## ScSnTe [P4/nmm]
HSE results
N(E) within ~0.2 eV of E_F: 0.350 states/eV per atom